Simulation summary

With HSE06 hybrid DFT, we obtain for the Mn_Ga-F_i complex in wurtzite gallium nitride (charge +2, spin 1/2, about Cs symmetry, nucleus: Ga with 4 N at 1.90 to 2.03 Å, 3.51 Å from the atom with the most spin) (remark: may be spin-contaminated; the isotropic part lacks core polarization) a ⁶⁹Ga isotropic hyperfine coupling of 46.0 MHz and an axial hyperfine coupling constant b of ⁶⁹Ga (with A∥ = a + 2b) of -1.82 MHz.
Calculations on the Al_Ga-Ti_Ga complex in monoclinic gallium oxide (charge 0, spin 1/2, on the Ga site with 6 O at a mean 2.00 Å and the Ga site with 6 O at a mean 2.00 Å, about C1 symmetry, nucleus: Ga with 4 O at 1.82 to 1.86 Å, 3.33 Å from the atom with the most spin) with HSE06 hybrid DFT (remark: rough, as it's sensitive to the k-mesh; the isotropic part lacks core polarization) yield a ⁶⁹Ga isotropic hyperfine coupling of 40.8 MHz and an axial hyperfine coupling constant b of ⁶⁹Ga (with A∥ = a + 2b) of 1.31 MHz.
With r²SCAN on HSE06 geometries, we obtain for the B_Ga-Ga_As complex in ZB gallium arsenide (charge +1, spin 1/2, about Cs symmetry, nucleus: Ga with 4 As at 2.45 to 2.47 Å, 6.24 Å from the atom with the most spin, mean of 2 alike) (remark: probably depends on the cell's size; the isotropic part lacks core polarization; in a test radical the isotropic part was over 25% off the all-electron value) a ⁶⁹Ga isotropic hyperfine coupling of 15.8 MHz and an axial hyperfine coupling constant b of ⁶⁹Ga (with A∥ = a + 2b) of 6.53 MHz.
With PBEsol on HSE06 geometries, we obtain for the Ga_Al-Ga_Al complex in alpha-alumina (charge -1, spin 1/2, about C1 symmetry, nucleus: Ga with 6 O at 1.86 to 2.12 Å, part of the defect, 2.85 Å from the atom with the most spin) (remark: this charge is never the stable one; the isotropic part lacks core polarization) a ⁶⁹Ga isotropic hyperfine coupling of 91.9 MHz and an axial hyperfine coupling constant b of ⁶⁹Ga (with A∥ = a + 2b) of -0.17 MHz.